Calculated properties

formula, case, theory, remark, spin moment change Δm_s of the FM slab on coating [μB per molecule]
clean cobalt (0001) surface, "ordered monolayer of the phosphonic acid C18H39O3P (R-PO(OH)2 → RPO3H* + ½ H2, R = octadecyl), Γ = 4.76 molecules nm⁻², 1/cell", r2SCAN+rVV10 on rev-vdW-DF2 geometries, not checked against measurements; uncertain by about 0.2 μB, 0.3
clean nickel (111) surface, "ordered monolayer of the amine C4H11N (R-NH2 → RNH2*, R = butyl), Γ = 4.81 molecules nm⁻², 1/cell", r2SCAN+rVV10 on rev-vdW-DF2 geometries, not checked against measurements; uncertain by about 0.2 μB, -0.3